rock-salt BaSe [Fm$\bar{3}$m, No. 225] (uniaxial [111] strain of +1.2%) was studied in DFT (PBEsol), where its hole mass (harmonic mean over directions) equals 0.458 m_e, its energy relative to the unstrained cell equals 0.656 meV/atom and its uniaxial stress, positive in tension equals 0.506 GPa. Within GFN1-xTB (tight binding), WMoS$_4$ [Pmma, No. 51] (at a pressure of 4 GPa) is found to have a hole mass (harmonic mean over directions) of 0.710 m_e. Within r2SCAN meta-GGA, InGaS$_3$ [R3c, No. 161] is found to have a hole mass (harmonic mean over directions) of 0.655 m_e. BaLa$_2$ZrO$_6$ [P2$_1$/c, No. 14] was studied in DFT (PBEsol) (remark: doubtful), where its hole mass (harmonic mean over directions) equals 3.017 m_e. Sr$_3$Ti$_2$SnO$_9$ [P4/mmm, No. 123] was studied in DFT (PBEsol) (remark: doubtful), where its hole mass (harmonic mean over directions) equals 1.157 m_e. Within DFT (PBE), Sc2InAl2N5 [R-3m] (-2.4% biaxial strain in the (11-20) plane) is found to have a hole mass (harmonic mean over directions) of 0.624 m_e, an energy relative to the unstrained cell of 18.91 meV/atom and a mean in-plane stress, positive in tension of -12.14 GPa. Cs$_4$BiTaCl$_{12}$ [R$\bar{3}$m, No. 166] was studied in PW91, where its hole mass (harmonic mean over directions) equals 3.372 m_e. Within DFT (PBE), AlBN$_2$ [Cm, No. 8] (biaxially strained by +1% in the (001) plane) (remark: doubtful) is found to have a hole mass (harmonic mean over directions) of 0.975 m_e. Within DFT (PBE), LuGa2AlSe6 [R3] (remark: doubtful: the gap is so narrow that the bands may be inverted) is found to have a hole mass (harmonic mean over directions) of 0.906 m_e. NaLiTa$_2$O$_6$ [R32, No. 155] was studied in DFT (PBE), where its hole mass (harmonic mean over directions) equals 2.390 m_e. Mg2Pb3Se5 [I4/mmm] (-0.8% uniaxial strain along [100]) was studied in DFT (PBE), where its hole mass (harmonic mean over directions) equals 0.213 m_e, its energy relative to the unstrained cell equals 0.338 meV/atom and its uniaxial stress, positive in tension equals -0.491 GPa. Within optB86b-vdW, Ti2N2O [Cmc21] (remark: doubtful) is found to have a hole mass (harmonic mean over directions) of 1.972 m_e.